DFT results

Crystal, System, Functional, Remark, Result
the gas-phase reaction MoO2(tBu-amd)2 → MoO(tBu-amd)2 + O, "tBu-amd: N,N'-di-tert-butylacetamidinato", PBE0-D3(BJ), not checked against measurements; the functionals disagree widely, bond dissociation energy at 298 K (as an enthalpy) 494.4 kJ mol⁻¹; ΔS of reaction at T = 298 K and p = 1 bar 129 J/(mol K)
gas-phase reaction BH2(iBu) → BH2 + iBu, -, ωB97M(2)//PBE0-D3(BJ), not checked against measurements, bond dissociation energy at 298 K (as an enthalpy) 436.3 kJ mol⁻¹
the gas-phase reaction Nb(OiPr)5 → Nb(OiPr)4 + OiPr, -, r²SCAN-D4//PBE0-D3(BJ), not checked against measurements, bond dissociation energy at 298 K (as an enthalpy) 379.5 kJ mol⁻¹
the gas-phase reaction TaF4(NH2) → TaF3(NH2) + F, -, ωB97M(2)//PBE0-D3(BJ), -, bond dissociation energy at 298 K (as an enthalpy) 605.2 kJ mol⁻¹